When a freestanding Hf0.5Zr0.5O2 membrane with (110) faces and 12 cation layers, derived from the tetragonal P42/nmc polymorph (orientation given in the axes of a 3.6 × 3.6 × 5.2 Å cell, Hf planes alternating with Zr planes, both faces clean) is calculated with r2SCAN+rVV10 (remark: this method missed its lab check; it may have no barrier to the lower form; only metastable), the change from the bulk in the spacing between cation layers 1 and 2 (counted from the face with the higher vacuum level) is 7.0 %, the change from the bulk in the spacing between cation layers 2 and 3 (counted from the face with the higher vacuum level) is 1.7 %, the change from the bulk in the spacing between cation layers 3 and 4 (counted from the face with the higher vacuum level) is 1.0 %, the change from the bulk in the spacing between cation layers 4 and 5 (counted from the face with the higher vacuum level) is 0.6 %, the change from the bulk in the spacing between cation layers 5 and 6 (counted from the face with the higher vacuum level) is 0.3 % and the change from the bulk in the spacing between cation layers 6 and 7 (counted from the face with the higher vacuum level) is 0.1 %. When a free-standing (011) slab of polar orthorhombic (Pca21) HfO2 with 12 cation layers (Ps along c, 1 × (F⁻ adsorbed on the + face, F replacing O on the − face) per cell of area 37 Å²) is calculated with r2SCAN+rVV10 (remark: not checked against measurements), the change from the bulk in the spacing between cation layers 1 and 2 (counted from the polarization's positive face) is -21.7 %, the change from the bulk in the spacing between cation layers 2 and 3 (counted from the polarization's positive face) is 10.6 %, the change from the bulk in the spacing between cation layers 3 and 4 (counted from the polarization's positive face) is -2.8 %, the change from the bulk in the spacing between cation layers 4 and 5 (counted from the polarization's positive face) is 1.7 %, the change from the bulk in the spacing between cation layers 5 and 6 (counted from the polarization's positive face) is -0.8 % and the change from the bulk in the spacing between cation layers 6 and 7 (counted from the polarization's positive face) is 0.4 %.